{"compound": "Cd₂ZnLi₃Rb₃S₆", "space_group": "F222", "method": "HSE06", "calculated band gap [eV]": 3.23}
{"compound": "ordered NbTe₀.₅Se₂.₅", "space_group": "Pm", "method": "HSE06+D3(BJ)", "calculated band gap [eV]": 0.00}